When the reaction AlMe3 → AlMe2* + Me* (AlMe3 = trimethylaluminium) at a full inhibitor layer of butanethiol (bound by BuSH → C4H9S* + ½ H2; 5.7 per nm²) on bare Ru(0001) (1.57 nm² cell) is calculated with rev-vdW-DF2//r2SCAN+rVV10 (remark: not checked against measurements; the inhibitors move aside, over an unknown barrier), the reaction energy with the products still adsorbed, referenced to the separated reactants is 0.44 eV.

When the reaction Si-N + H2O → Si-OH + H-N of one molecule with one Si-N bond in amorphous SiOCN (hydrogen content 11 at.%, cell composition Si40O40N18C10H14) (attack on Si with 2 O, 1 N and 1 C ligands, at one bond of length 1.73 Å selected for a low TS, leaving N bridging 3 Si at 107° and 135° relative to the bond) is calculated with PBE0-D3(BJ) on r2SCAN+rVV10 geometries (remark: the same calculation in r2SCAN+rVV10 missed its lab check on reaction energies; the glass is a bond-switching model; the attacked bond doesn't fully break), the E(product) − E(empty glass) − E(free molecule) is 0.24 eV.

When the reaction TiH(NH2)F* → TiH(NH2)* + F* on N/Ti-terminated TiN(100) is calculated with RPBE//rev-vdW-DF2 (remark: this method puts whole depositions too far uphill), the ΔE_rxn (species adsorbed separately) is 0.94 eV.

When the etch step *RhF3 + *F → RhF4(g) (the Rh is an adatom, and takes F from the terrace) on Rh(111) bearing 4.0 terrace F per nm² (simulation cell with a 0.99 nm² cross-section parallel to the surface) is calculated with r2SCAN+rVV10 (remark: not checked against measurements; r2SCAN+rVV10's magnetism here may be an artefact), the ΔE_rxn (to adsorbed products) is -0.37 eV and the ΔEr to the lowest-energy adsorbed product found is -0.52 eV.

When the splitting of adsorbed SiHN(C(CH3)(NCH3))(CH3) into surface-bound SiH and N,N'-dimethylacetamidinate fragments on the (111) face of nickel (Me-amd: N,N'-dimethylacetamidinate) is calculated with rev-vdW-DF2 (remark: not checked against measurements), the ΔE_rxn (species adsorbed separately) is -0.04 eV.

When the reaction MoF5* + SiH3* → MoF4* + SiH3F* on the Si-terminated Mo3Si(110) surface is calculated with RPBE//rev-vdW-DF2 (remark: this method puts whole depositions too far uphill; a bond is so stretched that an adsorbate may be little more than its pieces), the ΔE_rxn (species adsorbed separately) is -1.26 eV.

We ran RPBE//r2SCAN+rVV10 on the etch step (*Ge)2(*SiF)GeF + F2(g) → (*Ge)2GeF2 + *SiF2 (F2 breaking the Ge-Si dimer bond) on Si0.5Ge0.5(100) 2×1 with a single F bonded to each dimer atom (simulation cell with a 1.22 nm² cross-section parallel to the surface) (remark: not checked against measurements; one random arrangement of the alloy) and found that its reaction energy from the separated reactants to the product is -6.59 eV.

When the reaction C2* → 2 C* on Al-terminated γ-TiAl(110) is calculated with RPBE//rev-vdW-DF2 (remark: not checked against measurements), the ΔE_rxn (species adsorbed separately) is -0.31 eV.

We ran r2SCAN+rVV10//rev-vdW-DF2 on the reaction IrCp(CO)2* + O* → Ir(CO)2* + cyclo[CH(O)CHCHCHCH]* on Ir(211) (remark: this method puts whole depositions too far uphill; a pose with a barely broken bond is lower) and found that its ΔE_rxn (species adsorbed separately) is 0.07 eV.

When the decomposition SiH3Cl* → SiH2Cl* + H* over Si-terminated PtSi(011), indexed with b < a < c is calculated with optB88-vdW//rev-vdW-DF2 (remark: not checked against measurements), the ΔE_rxn (species adsorbed separately) is -1.24 eV.

When the WBr5* + SiI3* → WBr4* + SiBrI3* step on the (112) surface of tetragonal WSi2 with Si termination is calculated with r2SCAN+rVV10//rev-vdW-DF2 (remark: this method puts whole depositions too far uphill; the surface itself rearranges; an adsorbate has partly split), the ΔE_rxn (species adsorbed separately) is 0.12 eV.

We ran RPBE//rev-vdW-DF2 on the SiHI* → SiH* + I* step on the Si-terminated RhSi(011) slab (MnP prototype, axes b < a < c) (remark: not checked against measurements) and found that its ΔE_rxn (species adsorbed separately) is 0.07 eV.

We ran r2SCAN+rVV10//rev-vdW-DF2 on the splitting of adsorbed MoCl into molybdenum and chlorine adatoms on the (321) face of molybdenum already covered with 16.2 silicon atoms per square nanometer (1.11 nm² of surface per periodic cell) (remark: this method puts whole depositions too far uphill; the surface itself rearranges; the layer rearranges into a higher form than its reference, and a lower one may exist) and found that its ΔE_rxn (species adsorbed separately) is 0.42 eV.

We ran r2SCAN on r2SCAN+rVV10 geometries on the reaction Ti-O + NH3 → Ti-NH2 + H-O of one molecule with one Ti-O bond in TiO2 (amorphous) (site-averaged over 3 representative bonds) (remark: the same calculation in r2SCAN+rVV10 missed its lab check on reaction energies; a learned potential made the glass; the search is unsure in glasses with a metal; at some sites the attacked bond doesn't fully break) and found that its E(product) − E(empty glass) − E(free molecule) is 1.66 eV.

We ran rev-vdW-DF2//r2SCAN+rVV10 on the reaction Zr(NMe2)4 → Zr(NMe2)3* + NMe2* (Zr(NMe2)4 = tetrakis(dimethylamido)zirconium) at a full inhibitor layer of butanethiol (bound by BuSH → C4H9* + S* + ½ H2; 2.7 per nm²) on bare W(110) surface (cell footprint 1.48 nm²) (remark: not checked against measurements; the inhibitors move aside, over an unknown barrier) and found that its reaction energy with the products still adsorbed, referenced to the separated reactants is -0.33 eV.

We ran optB88-vdW//r2SCAN+rVV10 on the reaction O-H* + MoO2Cl2 → O-MoO2Cl* + HCl at a full inhibitor layer of trichloro(propyl)silane (bound by Si(nPr)Cl3 + H* → SiC3H7Cl2* + HCl; 2.7 per nm²), less one molecule per cell, on amorphous Al2O3 film surface with an areal OH density of 7.2/nm² (cell footprint 1.11 nm²) (remark: not checked against measurements; one patch of a glass that a learned potential made; the slab has a lower form) and found that its reaction energy with the products still adsorbed, referenced to the separated reactants is -0.95 eV and its net reaction energy with reactants and products at infinite separation is -0.39 eV.